Simulation summary

trigonal ordered Mg0.5Zn0.5Se [P3m1]
functional: DFT-PBEsol
elastic constant C13: 36.99 GPa
elastic constant C33: 97.44 GPa
elastic constant C44: 15.46 GPa

orthorhombic HfZr3CN3 [Pmmm], neutral antisite hafnium on the zirconium sublattice (site 1 of 2), 32-atom cell, from the pure elements
functional: DFT-PBE
remark: doubtful: it includes the strain energy of another functional's geometry
formation energy: -0.11 eV